First-principles data

cubic MgScNi4 in F-43m by GGA-PBEsol => resistivity ρ at 300 K 12.8 μΩ·cm
tetragonal ZrAgGe2 in P4/nmm by r²SCAN => resistivity ρ at 300 K 30.2 μΩ·cm
Ni2Si in P4/nmm by r²SCAN => resistivity ρ at 300 K 16.5 μΩ·cm [observed: Ni2Si (orthorhombic, Pnma): resistivity = 25 μΩ cm (approximate)]
cubic HfCu4Ga in F-43m by GGA-PBEsol => resistivity ρ at 300 K 56.1 μΩ·cm